First-principles data

With SCAN, we obtain for WMo (No. 166) (remark: doubtful: it includes the strain energy of another functional's geometry) a formation energy of 0.45 eV atom⁻¹.
With SevenNet-l3i5 (machine-learned potential), we obtain for PdCoOS (No. 160) (remark: without LO-TO splitting) a maximum zone-center phonon frequency (no LO-TO splitting) of 608 1/cm.
Calculations on CuO2 (No. 136) with GGA-PBE yield a mean density of states in a window of roughly ±0.2 eV centred on EF of 1.009 states/eV per atom and an energy per atom referenced to the Cmcm structure of -46.54 meV atom⁻¹.
With GGA-PBE, we obtain for Sn3Ge3Si4 (No. 44) ((001) biaxial strain, ε = -1.5%) a mean density of states in a window of roughly ±0.2 eV centred on EF of 0.093 states/eV per atom, a strain-induced change in total energy of 4.026 meV atom⁻¹ and an average in-plane normal stress (+ tensile, − compressive) of -1.627 GPa.